First-principles data

Task: estimate the PBEsol on r2SCAN geometries result for a Ca interstitial in hexagonal Ta₅N₆ (P6₃/mcm) (remark: not checked against measurements).
Answer: E_sol(Ca) vs. bulk Ca -0.12 eV

Q: What does r2SCAN on HSE06 geometries give for a substitutional Cr impurity at the La site in hexagonal La₂O₃ (P-3m1) (charge -1, spin 2, about C1 symmetry, nucleus: La with 7 O at 2.34 to 2.77 Å, 4.03 Å from the atom with the most spin) (remark: hardly checked against measurements for such a metal; the isotropic part lacks core polarization)?
A: The ¹³⁹La isotropic hyperfine coupling constant is 1.76 MHz and the lanthanum-139 axial hyperfine parameter b (with A∥ = a + 2b) is 0.27 MHz.

Task: estimate the ωB97X-D3(BJ) result for gaseous Co(acac)(CO)⁺ (quartet, cation of: (acetylacetonato)(carbonyl)cobalt).
Answer: charge on the Co atom from Hirshfeld population analysis (HPA) 0.60 e, acac ligand charge (Hirshfeld) 0.11 e, Hirshfeld charge on the CO ligand 0.29 e, Hirshfeld atomic spin population of cobalt 2.65, Hirshfeld spin population on the acac ligand 0.30 and sum of Hirshfeld spin populations on C and O of the carbonyl ligand 0.04

Task: estimate the ωB97M-V//ωB97X-D3(BJ) result for gaseous Zr(OMe)4(OMe2) (name: (dimethyl ether)tetramethoxozirconium).
Answer: O 2p AO contribution to the ionized MO (vertical ionization) 79 %, H 1s AO contribution to the ionized MO (vertical ionization) 14 %, C 2p AO contribution to the ionized MO (vertical ionization) 5 % and r.m.s. radius of the orbital that loses an electron on vertical ionisation 2.3 Å

Q: What does PBE0-D3(BJ) on r2SCAN+rVV10 geometries give for the reaction Si-O + H2 → Si-H + H-O of one molecule with one Si-O bond in amorphous Si₄₄O₆₆ cell representing SiOₓ at x = 1.5 (attack on Si bonded to 4 O, cleaving one typical 1.6 Å bond to O that bridges 2 Si at 156°) (remark: the glass is a bond-switching model; the attacked bond doesn't fully break; a higher saddle may lie on the way)?
A: The calculated Γ-point band gap of the cell at the transition state is 4.47 eV.

Task: estimate the PBEsol on rescaled r2SCAN geometries result for a free-standing 3.03 nm thick (111) film of OsAl (Pm-3m) (35 atomic layers, both faces Al-terminated).
Answer: Fermi-level DOS per atom 0.750 states/(eV atom)

Task: estimate the HSE06-D3(BJ) on r2SCAN+rVV10 geometries result for one HF molecule on free-standing graphene with a trivacancy (bond-broken, chemisorbed state) (remark: bonds of the sheet break open; one such state, which may not be the lowest).
Answer: total spin magnetic moment 2 μ_B

Q: What does transition-state theory on r2SCAN+rVV10 with PBEsol's prefactor give for an adsorbed Ta monomer at a type-B step (triangular microfacet) on Pt(111) (remark: this method missed its lab check on barriers; the adatom is metastable, as it's lower once it enters or rearranges the surface; the slab's magnetism may be an artefact; the prefactor is assumed, and may be tenfold off)?
A: The Γex per path for step descent at 25 °C is 1.6e+11 s⁻¹.

Q: What does r2SCAN on r2SCAN+rVV10 geometries give for the reaction Hf-O + H2 → Hf-H + H-O of one molecule with one Hf-O bond in amorphous Hf₂Si₂O₅N₂ network (for one typical 2.17 Å bond joining the target Hf (neighbors: 6 O, 1 N) to the leaving O (neighbors: 1 Si, 2 Hf, angles to this bond 98° and 121°)) (remark: the same calculation in r2SCAN+rVV10 missed its lab check on reaction energies; a learned potential made the glass; other bonds change too; the search is unsure in glasses with a metal; the attacked bond doesn't fully break)?
A: The energy of the product minus that of the free molecule plus the empty glass is 1.87 eV.

Task: estimate the RPBE on r2SCAN geometries result for calcium impurity atoms dissolved in cubic Al (Fm-3m) (remark: the same calculation in r2SCAN missed its lab check on differences between solutes).
Answer: equilibrium Ea for diffusion via vacancies, from the ground-state site 0.88 eV

Q: What does binary-encounter-Bethe (BEB) theory on G0W0 levels//ωB97X-D3(BJ) give for gaseous OsBr4 (name: osmium tetrabromide) (remark: not checked against measurements; a ground state's spin is unsure)?
A: The total ionization cross section at an incident electron energy of 10 eV is 0.442 Å², the total ionization cross section at an incident electron energy of 12 eV is 1.62 Å², the total ionization cross section at an incident electron energy of 15 eV is 5.48 Å², the total ionization cross section at an incident electron energy of 20 eV is 11.4 Å², the total ionization cross section at an incident electron energy of 30 eV is 18.3 Å² and the total ionization cross section at an incident electron energy of 50 eV is 22.9 Å².

Q: What does HSE06-D3(BJ)//r2SCAN+rVV10 give for the reaction MeOH → OMe* + H* (dissociative adsorption) on bare m-HfO₂(-111) (1.31 nm² supercell) (remark: r2SCAN+rVV10 missed its lab check on barriers)?
A: The activation energy Ea measured from the adsorbed state is 0.27 eV, the ΔE‡ relative to separated reactants is -1.21 eV and the reverse barrier is 0.31 eV.

Task: estimate the r2SCAN+rVV10 result for the band of the Si-O stretch of O bonded to Hf and Si (mixed with the Hf-O stretch of O bonded to Hf and Si; bend of OH bonded to Si; one mode per cell) at the reacting site after the step Si-O-H* + HfCl4 → Si-O-HfCl3* + HCl (earlier: SiCl4 binds at O-H and loses Cl as HCl, then H2O replaces the grafted group's Cl with OH, releasing HCl (three times)) on α-cristobalite SiO₂(101) surface with 4.9 single silanol groups per nm² (cell area 1.6 nm²) (remark: not checked against measurements; the product may have lower forms).
Answer: per-cell infrared absorption intensity for light polarized normal to the surface 50 km/mol

Task: estimate the ωB97M-V/SMD//B3LYP-D4 result for aqueous-phase Si–Si bond scission in the Si(SiH₃)₃-SiH₃ cluster model of Si through acid hydrolysis by H₃O⁺ (dissociative route in 1 M etchant with 3 extra explicit solvent waters) (remark: this method missed its lab check; probably too high, as the hydronium must stay beside the bond).
Answer: gas-phase electronic energy component of the Gibbs free energy of activation at 25 °C 116.0 kJ mol⁻¹, ΔΔG‡_solv (continuum model, 25 °C) 48.1 kJ mol⁻¹, zero-point correction to the Gibbs free energy barrier at 25 °C -4.4 kJ mol⁻¹, thermal enthalpy contribution to ΔG‡ at 25 °C 0.0 kJ mol⁻¹ and −TΔ‡S (25 °C) 52.7 kJ mol⁻¹

Task: estimate the r²SCAN result for interstitial C at the coincidence interface of Al-terminated θ-CuAl2(001) with Ta-terminated WC-type TaN(0001) (one solute atom per 1.08 nm², matched at 3:15 surface cells, rotated by 15°, TaN strained by 0.1% and -3.7%) (remark: this method missed its lab check; an idealized interface, with no sites tried inside the TaN; the fracture surfaces are metastable; may depend strongly on the coverage; the host has moments that may be an artifact; the conductor would break within itself first).
Answer: ΔW_sep per solute atom (Rice-Wang), solute on the TaN fracture surface, negative for embrittlement -0.89 eV and change in Griffith work of interfacial separation due to the solute, per unit area, solute on the TaN free surface after cleavage -0.13 J/m^2

Q: What does r²SCAN give for an O vacancy with added S near the interface of monoclinic HfO2(001) on amorphous SiO2 (0.2 Å into the monoclinic HfO2 from interface 1) (remark: one site in one model; the defect moves or rebonds away from this site; includes a wider rearrangement of the stack; not checked against measurements)?
A: The energy released on binding a free S atom, with the defect in charge state +2 both before and after is 1.68 eV, the energy released on binding a free S atom, with the defect in charge state +1 both before and after is 4.41 eV and the binding energy (positive if bound) relative to a free S atom (Fermi level at the VBM of monoclinic HfO2) is 1.68 eV.

Q: What does r2SCAN+rVV10 give for the reaction 1/2 I2(g) → I(surface) on initially bare Si(111), with adatoms and rest atoms (2×2), after adsorbing 5.2 I per nm² (1.53 nm² cell) (remark: this method missed its lab check on metals; a rebuilt layer, which a real surface needn't reach)?
A: The ΔEr averaged over coverage from 0 to this value is -1.96 eV and the mean energy of reaction for raising the coverage from 3.9 per nm² to this value is -1.73 eV.

Task: estimate the HISS result for a Si vacancy near the interface of Si4O5N2 on Si(001) (3.4 Å into the Si from interface 1, at a site bonded to 4 Si) (remark: one site in one model; one charge is only metastable; a nearby site is lower; a lower state of another sort isn't counted; the same calculation in HSE06 missed its lab check).
Answer: E(+2/+1) − EV, with EV of Si -0.06 eV

Task: estimate the rev-vdW-DF2//r2SCAN+rVV10 result for the etch step (*N)3SiF + HF(g) → (*N)2SiF2 + *NH (HF breaking the Si-N back bond, with a neighbouring group of the surface as the proton's relay) on (10-10) face of beta-Si₃N₄ carrying 4.5 NH₂ and 4.5 NH groups per square nanometer (1.32 nm² surface cell) (remark: r2SCAN+rVV10 missed its lab check on barriers).
Answer: Ea (from the adsorbed state) 2.00 eV, E(TS) − E(separated reactants) 1.08 eV and reverse barrier 1.41 eV

Task: estimate the LAK on r2SCAN geometries result for an H atom (of a hydroxyl; nearest O at 1.027 and 1.45 Å; its O has Zn at 1.91 Å (which has 4 O), Zn at 2.03 Å (4 O), Zn at 2.19 Å (5 O)) at interstitial H (charge -1; as a hydroxyl; nearest metals Zn at 2.2 Å, Zn at 2.4 Å, Zn at 2.5 Å, Zn at 2.6 Å and Zn at 2.7 Å) in amorphous Ga-Zn mixed oxide with a molar Ga-to-Zn ratio of 1:2 (remark: such values missed their lab check, which had only other elements; a learned potential made the glass; metals trap two of the electrons, and in HSE06 such forms are almost never as stable as charge +1; includes a lasting rearrangement of the glass).
Answer: ²H quadrupole coupling constant C_Q 0.128 MHz and η (EFG) 0.18

Q: What does ωB97X-D3(BJ) give for gaseous CH3GeH2Si(CH3)2N(CH3)CH3?
A: The μ is 1.20 D.

Task: estimate the GGA-PBEsol result for Ru impurity at the Σ27 (115)/[1-10] symmetric tilt grain boundary in fcc Cu (segregant areal density 1.0 nm^-2) (remark: the same calculation in r2SCAN missed its lab check; may depend on the cell's size).
Answer: segregation energy at the most stable site, relative to the most stable site in bulk Cu (negative = bound) -0.19 eV

Task: estimate the RPBE//rev-vdW-DF2 result for the reaction MoBr4(g) + 10/3 SiH3N(CH3)2(g) → MoSi2(s) + 4/3 SiBr3N(CH3)2(g) + 2 CH3NCH2(g) + 6 H2(g) (remark: this method missed its lab check, putting depositions too far uphill).
Answer: reaction energy (electronic) -0.92 eV, ΔrG at 200 °C, pi = 1 bar for every gas -3.89 eV, ΔrG at 300 °C, pi = 1 bar for every gas -4.41 eV and ΔrG at 400 °C, pi = 1 bar for every gas -4.94 eV

Task: estimate the r2SCAN + Landauer transport result for B at the Σ9 (114)[1-10] symmetric tilt grain boundary in fcc Rh (solute in interstitial positions, 3.26 per nm² of boundary area) (remark: this method missed its lab check on pure metals' clean boundaries; may not be converged).
Answer: solute-induced increase in specific grain boundary resistance 0.105 fΩ m², RA 0.514 fΩ m², average electron reflection coefficient 54.9 % and Landauer conductance per unit area 1.068 ×10¹⁵ S/m²